Calculated properties

* SrCa2Zn2 (space group P4/mbm), Ga substituting for Zn, 1 in 12: HSE06 substitution energy -0.36 eV
* tetragonal Cs2GeF2Cl4 (space group I4/mmm), Al_Ge, 1 in 4: PET-OMat-S (machine-learned potential) substitution energy -2.20 eV
* cubic RuZn6 (space group Fm-3m), Cu_Zn, 1 in 24: r2SCAN+SOC (remark: doubtful: it includes the strain energy of another functional's geometry) substitution energy -0.02 eV
* Mn3Au4 (space group I4/mmm), Ti substituting for Mn (14-fold site), 1 in 15: r²SCAN (remark: not the ground state) substitution energy -0.45 eV
* SrAg6Sn2 (space group P4/mmm), Pb substituting for Ag (14-fold site), 1 in 24: r2SCAN+SOC (remark: doubtful: it includes the strain energy of another functional's geometry) substitution energy 0.68 eV
* orthorhombic ordered Mg0.5Hg0.5Te (space group Pmn2_1), Cd_Hg, 1 in 8: r²SCAN substitution energy -0.76 eV
* tetragonal HfRh6Sb (space group P4/mmm), Ag_Rh (site 2 of 2), 1 in 24: r²SCAN substitution energy 1.08 eV
* A15 Nb3Te, N_Te, 1 in 8: PBEsol substitution energy 2.72 eV
* SrGa2Se2Te2 (space group Cccm), I substituting for Se, 1 in 8: r²SCAN substitution energy 1.11 eV
* La5Au (space group P4/mmm), Ca substituting for La (next to 12 La), 1 in 20: PBEsol substitution energy 0.30 eV
* monoclinic RuNi4Si10 (space group C2/m), Pt_Ni (site 2 of 2), 1 in 12: SevenNet-0 (machine-learned potential) (remark: doubtful: the cells may differ in a second way, such as a distortion that only some of them made, so their differences needn't come from the stated change) substitution energy -0.40 eV
* rhombohedral CaZrP2 (space group R-3m), Ti_Zr, 1 in 7: r2SCAN+D3(BJ)-ATM substitution energy 1.06 eV
* CdBi2 (space group I4122), In substituting for Cd, 1 in 8: PBEsol substitution energy -0.08 eV
* trigonal Ta2Ru (space group P-3m1), Os_Ru, 1 in 12: r2SCAN+SOC (remark: doubtful: it includes the strain energy of another functional's geometry) substitution energy -0.13 eV
* Ga6N3P2As (space group Pm), Cd substituting for Ga (site 4 of 6), 1 in 12: HSE06 substitution energy 1.94 eV
* trigonal Ba3Sc2ZrO9 (space group P-3m1), Lu_Sc, 1 in 4: HSE06 (remark: doubtful: it includes the strain energy of another functional's geometry) substitution energy 0.59 eV